First-principles data

Within r2SCAN meta-GGA, interstitial Cu in Pd5B [P21/c] is found to have a binding energy of one added Cu atom of -2.23 eV, a volume that one added Cu atom takes up of 18.1 Å³ and a change of the cell's net moment with one Cu atom added of 0.00 μB.